Task: estimate the PET-OMat-S (machine-learned potential) result for a pyrite-type Bi2Pt(001) slab (space group Pa-3, No. 205) (10.1 Å thick).
Answer: surface formation energy 0.35 J m⁻²

Task: estimate the MACE-MPA-0 (machine-learned potential) result for the (100) surface of C11b NbSi2 (space group I4/mmm) (8.2 Å film).
Answer: surface formation energy 2.05 J m⁻²

Q: What does PET-MAD-S 1.6 (machine-learned potential) give for a TiHf2N3(10-10) slab (space group P-3m1, No. 164) (10.9 Å thick)?
A: The surface formation energy is 2.81 J m⁻².

Q: What does PBE give for a PdSeS(010) slab (space group P21/c, No. 14) (8.6 Å thick) (remark: doubtful: it includes the strain energy of another functional's geometry)?
A: The surface formation energy is 0.48 J m⁻².

Q: What does PBE+D3 give for an ordered In0.5Ga0.5As0.5Sb0.5(11-20) slab (space group P3m1, No. 156) (4.3 Å thick) (remark: doubtful: it includes the strain energy of another functional's geometry)?
A: The surface formation energy is 0.40 J m⁻².

Q: What does PBE give for a BiBaLi(10-10) slab (space group P-62m, No. 189) (14.5 Å thick)?
A: The surface formation energy is 0.52 J m⁻².

Q: What does PBEsol give for a MnRhS4(010) slab (space group P21/c, No. 14) (11.0 Å thick) (remark: doubtful)?
A: The surface formation energy is 1.26 J m⁻².

Q: What does r2SCAN give for the (11-20) surface of MoSiC2 (space group P3m1) (7.8 Å film)?
A: The surface formation energy is 2.04 J m⁻².

Task: estimate the PBEsol result for an alpha-CaH2(010) slab (5.3 Å thick).
Answer: surface formation energy 0.78 J m⁻²

Q: What does PBEsol give for the (100) surface of NbAsP (space group C2/m) (12.1 Å film) (remark: doubtful: it includes the strain energy of another functional's geometry)?
A: The surface formation energy is 1.67 J m⁻².

Task: estimate the LDA result for a CoYO3(11-20) slab (space group R-3c, No. 167) (5.3 Å thick).
Answer: surface formation energy 1.51 J m⁻²

Task: estimate the r2SCAN result for a B11 CuTi(001) slab (11.8 Å thick).
Answer: surface formation energy 2.71 J m⁻²